Simulation summary

yttrium oxynitrate (YO(NO<sub>3</sub>)) in Aem2 by r²SCAN+rVV10 => E<sub>exf</sub> per unit area 17.1 meV Å⁻², energy cost per atom of exfoliating a layer 22 meV atom⁻¹, depth of the monolayer valence band maximum below the vacuum level 8.23 eV, electron affinity (EA) of a single layer 4.67 eV
CaLaCo in C2/m by r²SCAN+rVV10 => E<sub>exf</sub> per unit area 69.8 meV Å⁻², energy cost per atom of exfoliating a layer 281 meV atom⁻¹, work function W of the 2D sheet 3.05 eV, monolayer thickness t (top to bottom atomic plane) 4.71 Å, interlayer spacing in the crystal 7.31 Å
Nb<sub>7</sub>S<sub>12</sub> in C2/m by r²SCAN+rVV10 => E<sub>exf</sub> per unit area 25.9 meV Å⁻², energy cost per atom of exfoliating a layer 39 meV atom⁻¹, exfoliation energy relative to a lower-energy bulk stacking 28.6 meV Å⁻², monolayer DOS at E<sub>F</sub> 0.49 per eV per atom, work function W of the 2D sheet 6.21 eV
SrZnAsI in R-3m by r²SCAN+rVV10 => E<sub>exf</sub> per unit area 12.5 meV Å⁻², energy cost per atom of exfoliating a layer 25 meV atom⁻¹, exfoliation energy relative to a lower-energy bulk stacking 12.9 meV Å⁻², depth of the monolayer valence band maximum below the vacuum level 5.73 eV